First-principles data

α-cristobalite SiO2(101) with 4.9 single silanols per nm², reaction O-Fe(C5H5)* + HCOOH → O-Fe(O2CH)* + CpH (co-reactant's ligand exchange; following O-H* + FeCp2 → O-Fe(C5H5)* + CpH; the grafted Fe is bonded to one O and one OH of the surface), 1.63 nm² cell by rev-vdW-DF2//r2SCAN+rVV10 (remark: r2SCAN+rVV10 missed its lab check on barriers) => surface reaction barrier from the adsorbed reactant, E_act 0.29 eV, TS energy vs. separated reactants -0.44 eV, reverse barrier height with respect to the products in their adsorbed state 0.43 eV, max(Ej − Ei) over all states i and later states j of the reaction path, including the desorbed state 0.73 eV